MgCdTe2 (110) (I-42d), film thickness 9.1 Å / HSE06@PBE / calculated Eg^dir: 2.727 eV
HfNbO4 (101) (P4/mmm), film thickness 8.7 Å / PBE / average distance from each atom to its closest neighbor: 2.134 Å / geometric slab thickness excluding atomic radii: 7.349 Å / shortest interatomic distance: 2.067 Å